[r2SCAN on r2SCAN+rVV10 geometries] Ge(100)-p(2×2) (clean, buckled dimers), C atom (in C2H6N; bonded to 3 H and N; one of 2 alike) of reacted Ta(NMe2)5 (split into C8H24N4Ta (on Ge) and C2H6N (on Ge)), adsorption density 0.78 nm⁻² (remark: other products may be lower): C Bader charge (ground state) = 0.36 e, Bader charge on core-ionised C, counting the hole's positive charge = -0.77 e, extra electrons in the adsorbate's Bader volumes with the core hole relative to the ground state (overestimate of charge transfer) = 0.17
[PBEsol ΔSCF on r2SCAN+rVV10 geometries] amorphous SiO2 with 2.1 OSiMe3 and 2.1 OH per nm², O atom (in C5H10O2; bonded to C, and to Si of the surface) of reacted tBuCOOH (turned into C6H13O2 (with CH3 from the slab, on Si)), coverage 0.69 per nm² (remark: its lab check passed, but had no case like this; one small patch, and a learned potential made the glass; the surface is metastable, as it has a lower form; other products may be lower): BE(O 1s) relative to E_vac of the surface prior to adsorption (single-line experimental calibration) = 536.40 eV, O 1s binding energy shift relative to the substrate peak = -1.15 eV
[r2SCAN on HSE06 geometries] hafnium dioxide (space group Pca2_1), Si_Hf–Mg_Hf complex, charge -3, spin 1/2, about C1 symmetry, nucleus: O with 3 Hf at 2.04 to 2.14 Å, 2.82 Å from the atom with the most spin (remark: the electron may be partly the host's own; in a test radical the isotropic part was over 25% off the all-electron value): isotropic ¹⁷O HFCC = -25.1 MHz, ¹⁷O dipolar hyperfine coupling T (A∥ = a_iso + 2T) = -3.35 MHz
[B3LYP-D4/C-PCM with no outer waters] [CuF(H2O)5]²⁺ complex in water, octahedral, spin multiplicity 3: largest harmonic vibrational wave number ν̃ = 3772 cm^-1
[r²SCAN] 4H-silicon carbide, P_C–Mg_Si complex, on the quasi-cubic site of C and the quasi-cubic site of Si, net spin 1 μB at charge 0 and 0 μB at charge -1 (remark: such values missed their lab check): Franck–Condon relaxation energy in charge state 0 after a vertical transition from charge state -1 = 0.21 eV, Huang–Rhys factor S for relaxation in charge state 0 from the geometry of charge state -1 = 3.1, effective harmonic phonon energy of the q = 0 potential energy curve in the 0/-1 configuration coordinate diagram = 50 meV, Franck–Condon relaxation energy in charge state -1 after a vertical transition from charge state 0 = 0.33 eV, Huang–Rhys factor S for relaxation in charge state -1 from the geometry of charge state 0 = 4.6, effective harmonic phonon energy of the q = -1 potential energy curve in the 0/-1 configuration coordinate diagram = 61 meV
[r2SCAN+rVV10] GeSe glass, reaction Ge-Ge + NH3 → Ge-NH2 + H-Ge of one molecule with one Ge-Ge bond, d(Ge–Ge) = 2.6 Å for a single typical bond, attacked Ge: 3 Se, 1 Ge, leaving Ge: 2 Se, 1 Ge, at 94/103° to the bond (remark: a learned potential made the glass; the attacked bond doesn't fully break): zero-point correction to ETS, with the free gas and the empty glass as reference = -0.07 eV, ZPE correction to the reaction energy (from the gas-phase molecule and pristine glass) = -0.02 eV
[binary-encounter-Bethe (BEB) theory on G0W0 levels//ωB97X-D3(BJ)] gaseous Rh(OAc)2, name: bis(acetato)rhodium (remark: not checked against measurements): electron-impact total ionization cross section (TICS) at 70 eV = 21.7 Å², electron-impact total ionization cross section (TICS) at 100 eV = 21.8 Å², electron-impact total ionization cross section (TICS) at 200 eV = 18.3 Å², electron-impact total ionization cross section (TICS) at 500 eV = 11.2 Å², electron-impact total ionization cross section (TICS) at 1000 eV = 6.95 Å²
[ωB97M-V/SMD//B3LYP-D4] cleavage of the Ga–O bond by the oxygen atom of NH2OH in a Ga(OH)2(H2O)-OGa(OH)2(H2O) cluster representing Ga2O3 in water, 3 additional explicit H₂O, etchant at 1 mol L⁻¹, path starting with binding of the new group at the metal center (remark: this method missed its lab check; the change with temperature is unreliable; the metal has fewer neighbors than in many solids, so may react far more easily than its film; the metal may hold too few waters; ωB97M-V's barriers on metals are below measured ones; forms with a further bridge, which can be much lower, were left out): maximum Gibbs energy rise from the reactants or any minimum to a later transition state at 80 °C = 30.7 kJ mol⁻¹, log10(k_Eyring/s⁻¹) per bond at 80 °C with 1 mol/L etchant = 8.3
[TASK on r2SCAN geometries] Ge (Fd-3m) with Mg on 3.12% of the Ge sites (1.4×10²¹ cm⁻³), periodic array of neutral dopants, at the undoped r2SCAN lattice, no spin-orbit coupling, conduction band edge taken at L (remark: not checked against measurements): number of free holes contributed by each dopant atom = 2
[r2SCAN on r2SCAN+rVV10 geometries] hydroxylated hexagonal La2O3(0001), with 10.0 OH per nm², surface O atom (bonded to H and 3 La, and to Hf of the adsorbate; donating an H bond to O; 0.1 Å below the adsorbate-free surface's top heavy atom) beside the adsorbed product of the step O-Hf(NMe2)3* + H2O → O-Hf(NMe2)2(OH)* + HNMe2 (earlier: Hf(NMe2)4 binds at O-H and loses NMe2 as HNMe2), coverage 0.83 per nm² (remark: one of several forms of this termination; the surface is metastable, as it has a lower form; the product may have lower forms): O Bader charge (ground state) = -1.37 e
[HISS] O_i near the a-Al2O3/a-In3GaZn2O8 interface, d = 0.3 Å into a-Al2O3 (interface 1), coordination 3 Al for charge 0 and 3 Al + 1 In for charge -2 (remark: one site in one model; the defect moves or rebonds away from this site; its depth differs with its charge; the same calculation in HSE06 missed its lab check): effective correlation energy U (negative for negative-U behavior), charge state -1 = -0.90 eV
[r²SCAN] regular Si–O bond, near-interface, SiO2 on Si0.5Ge0.5(001), strained to Si, 0.6 Å into the Si0.5Ge0.5 from interface 1, total charge 0, reaction: Si-O + H2O → Si-OH + H-O (remark: one path at one site in one model; only H's modes are counted; not checked against measurements): zero-point energy correction to the forward activation energy, with hydrogen = -0.144 eV, zero-point vibrational energy (ZPVE) correction to the forward barrier height, deuterium case = -0.102 eV, ΔZPE of the reverse barrier with hydrogen = -0.126 eV, zero-point energy correction to the reverse barrier for deuterium = -0.089 eV, zero-point energy contribution to ΔE of reaction, with hydrogen = -0.018 eV, zero-point energy correction to the reaction energy, with deuterium = -0.013 eV